DFT results

* gold(111) slab in Fm-3m, #225, 21.2 Å thick layer: EAM (force field) surface energy 1.20 J/m2; vs experimental value: Au (Fm-3m): mean surface energy 1.41 J/m² (at melting point, in vacuum, zero creep)
* titanium digermanide(010) slab in Immm, #71, 7.0 Å thick layer: optB86b-vdW theoretical band gap 0.00 eV; vs experimental value: bulk TiGe2 (Fddd): band gap 0 eV (metallic, no gap)
* HfNbO4(010) slab in Pmmn, #59, 3.6 Å thick layer: DFT-LDA work function 3.78 eV
* La4AlGa3O12 in R-3: MACE-MPA-0 (machine-learned potential) volume 11.9 Å³/atom